(10$\bar{1}$0) 2H-carborundum surface [P6$_3$mc], 13.4 Å film, hydrogen-capped; LDA; surface formation energy with respect to the bulk and H$_2$ molecules -0.271 J/m^2
(100) orthorhombic SiGe surface [Imm2], 3.9 Å film, hydrogen-capped; GGA-PBEsol; surface formation energy with respect to the bulk and H$_2$ molecules 0.251 J/m^2